Calculated properties

- amorphous InGaZnO4, Zn atom (bonded to 4 O; 3.39 Å from the defect) at interstitial H (charge -1; as a hydroxyl; nearest metals Ga at 2.7 Å, In at 2.8 Å, In at 2.8 Å, Zn at 2.9 Å and In at 2.9 Å): r2SCAN meta-GGA (remark: such values missed their lab check; a learned potential made the glass; it may ionize in a larger cell; metals trap two of the electrons, and in HSE06 such forms are almost never as stable as charge +1) electric quadrupole interaction constant C_Q(⁶⁷Zn) 16.9 MHz, quadrupolar asymmetry 0.42